Simulation summary

At the transition-state theory on rev-vdW-DF2//r2SCAN+rVV10 level, the reaction N-H* + SiH3(nBu) → N-SiH2(nBu)* + H2 (SiH3(nBu) = butylsilane) on amorphous Si3N4 with 4.3 NH2 and 4.3 NH per 100 Å² of surface (A = 1.16 nm², P = 10 Pa) (remark: this method missed its lab check on sticking probabilities; its edge-sharing tetrahedra may be unusually reactive; one patch of a glass that a learned potential made; the slab has a lower form) shows a log10 of the site-normalised net rate (s⁻¹) at 150 °C, parallel reactions not considered of -11.9, a log10 of the site-normalised net rate (s⁻¹) at 250 °C, parallel reactions not considered of -9.9, a log10 of the site-normalised net rate (s⁻¹) at 350 °C, parallel reactions not considered of -8.6 and a log10 of the site-normalised net rate (s⁻¹) at 450 °C, parallel reactions not considered of -7.6.

At the transition-state theory on optB88-vdW//r2SCAN+rVV10 level, the reaction HfCp(NMe2)3 → C11H22HfN3* + H* (by C-H scission; HfCp(NMe2)3 = (cyclopentadienyl)tris(dimethylamido)hafnium) at a full inhibitor layer of C6H6 (bound by C6H6 → C6H6*; 2.5 per nm²) on bare Ru(0001) surface (A = 1.57 nm², P = 10 Pa) (remark: not checked against measurements; assumes that the H is carried off; includes a rearrangement of the surface; the inhibitors move aside, over an unknown barrier; with estimated vibrations) shows a log10 of the site-normalised net rate (s⁻¹) at 150 °C, parallel reactions not considered of -12.0, a log10 of the site-normalised net rate (s⁻¹) at 250 °C, parallel reactions not considered of -11.0 and a log10 of the site-normalised net rate (s⁻¹) at 350 °C, parallel reactions not considered of -10.4.

According to transition-state theory on r2SCAN+rVV10, the reaction BuSH → SBu* + H* (by S-H scission, opening one of the surface's Si-O bonds; BuSH = butanethiol) on low-cristobalite SiO2(101) carrying 4.9 surface-bound Cl per nm² (A = 1.63 nm², P = 10 Pa) (remark: this method missed its lab check on sticking probabilities; a lower path may exist; the product can fall back, so it assumes a further step that takes 1 s; with estimated vibrations) has a log10 of the site-normalised net rate (s⁻¹) at 150 °C, parallel reactions not considered of -26.3, a log10 of the site-normalised net rate (s⁻¹) at 250 °C, parallel reactions not considered of -24.0, a log10 of the site-normalised net rate (s⁻¹) at 350 °C, parallel reactions not considered of -22.5 and a log10 of the site-normalised net rate (s⁻¹) at 450 °C, parallel reactions not considered of -21.3.

At the transition-state theory on r2SCAN+rVV10 level, the reaction AlMe3 → AlMe2* + Me* (AlMe3 = trimethylaluminium) on amorphous Al2O3 with 7.2 OH per nm² (1.11 nm² cell, gas at 10 Pa) (remark: this method missed its lab check on sticking probabilities; includes a surface proton's move; one patch of a glass that a learned potential made; other bonds change too; the product can fall back, so it assumes a further step that takes 1 s; the slab has a lower form; with estimated vibrations) shows a log10 of the site-normalised net rate (s⁻¹) at 150 °C, parallel reactions not considered of 0.2, a log10 of the site-normalised net rate (s⁻¹) at 250 °C, parallel reactions not considered of -0.1, a log10 of the site-normalised net rate (s⁻¹) at 350 °C, parallel reactions not considered of -0.6 and a log10 of the site-normalised net rate (s⁻¹) at 450 °C, parallel reactions not considered of -2.4.